At the DFT (r2SCAN) level, Y2Ge3 (space group Immm) shows a formation enthalpy of -0.8 eV/atom. According to DFT (r2SCAN), monoclinic Ti4Ta2C5 (space group C2/m) has a formation enthalpy of -1.0 eV/atom. At the hybrid DFT (HSE06) level, monoclinic SrGa2Ge2O8 (space group P2_1/c) shows a formation enthalpy of -2.1 eV/atom. At the DFT (r2SCAN) level, orthorhombic CaSeO4 (space group Pbcn) shows a formation enthalpy of -1.6 eV/atom. As measured, CaSeO4 (phase not stated) has a formation enthalpy of -265.25 kcal/mol (298 K). According to DFT (r2SCAN), rhombohedral LaPt6B2 (space group R-3m) has a formation enthalpy of -0.7 eV/atom. According to DFT (r2SCAN), orthorhombic Sr4V4O11 (space group Cmmm) has a formation enthalpy of -3.0 eV/atom. According to DFT (r2SCAN), tetragonal Ca2VO4 (space group I4/mmm) has a formation enthalpy of -3.1 eV/atom. At the hybrid DFT (HSE06) level, monoclinic ZrTaO4 (space group C2/m) shows a formation enthalpy of -3.1 eV/atom.